* nitrogen adatom on the (0001) surface of ruthenium: optB88-vdW//rev-vdW-DF2 (remark: the same calculation in rev-vdW-DF2 missed its lab check) formation energy relative to NH3(g) and H2(g) -0.38 eV
* interstitial H2O (molecular or as 2 OH) in amorphous InGaZnO4 quenched at 270 K/ps, at a site beside a void where it rests at charge 0 as two hydroxyls, with O bonded to Ga at 1.97 Å, In at 2.31 Å, In at 2.33 Å, and O bonded to Ga at 1.94 Å, In at 2.22 Å, Fermi level at the conduction band minimum, against water vapour: hybrid DFT (HSE06) (remark: a learned potential made the glass; not checked against measurements, and a related check on crystals missed; without dispersion; one site in one model) E_form, charge state 0 -1.00 eV
* atomic O adsorbed on Si-terminated ZrSi2(021) (axes c < a < b): optB88-vdW//rev-vdW-DF2 (remark: the same calculation in rev-vdW-DF2 missed its lab check) formation energy relative to H2O(g) and H2(g) -1.65 eV
* SiHI on Mo(321): rev-vdW-DF2 (remark: this method missed its lab check; some starts fell apart, so it may be short-lived) E_f [SiH4(g)/HI(g)/H2(g) reference] -2.51 eV
* Cl on O's site in amorphous In-Ga-Zn oxide (In:Ga:Zn = 1:4:1), at an O site originally bonded to Ga at 1.83 Å, Ga at 1.87 Å, In at 2.25 Å, Fermi level at the conduction band minimum, against ½Cl2 and ½O2: DD-PBE0 (remark: a learned potential made the glass; not checked against measurements; one site in one model) E_form, charge state +1 2.57 eV, E_form, charge state -1 2.74 eV
* P2 adsorbed on Si-terminated PtSi(011) (axes b < a < c): r2SCAN+rVV10//rev-vdW-DF2 (remark: the same calculation in rev-vdW-DF2 missed its lab check) formation energy relative to PH3(g) and H2(g) -1.12 eV
* peroxide defect formed by hole self-trapping (charge state +2) in amorphous In-Ga-Zn-O (In:Ga:Zn = 2:1:2), on atoms within a few Å of an O site at the top of the valence band, originally bonded to Zn at 1.97 Å, Zn at 2.01 Å, In at 2.12 Å, In at 2.15 Å, Fermi level at the conduction band minimum, against the perfect film: DFT (r2SCAN) (remark: a learned potential made the glass; not checked against measurements, and a related check on crystals missed; one site in one model; the holes would rather be in the valence band) E_form, charge state +2 3.36 eV
* Rh(CO)2 adsorbed on Rh(111) precovered with 9.9 O per nm², 1.01 nm² cell: rev-vdW-DF2 (remark: this method missed its lab check on clean surfaces; the search may have missed a lower arrangement of the layer) formation energy w.r.t. Rh(s) + CH4(g) + H2O(g) + H2(g) 3.59 eV, ΔΔE_ads vs. clean surface (positive = weaker binding) 1.05 eV